First-principles data

crystal & space group & case & functional & remark & d$_{min}$(Al-N) at the core [Å] & d$_{max}$(Al–N) at the core [Å] \\
\hline
AlN & P63mc & threading edge (a-type) dislocation, Burgers vector 1/3⟨11-20⟩, line along [0001], glide plane (1-100), core structure: 4 ring, dipole array with cores 18 Å apart & r2SCAN & not checked against measurements; microscopy shows another core structure & 1.82 & 2.23 \\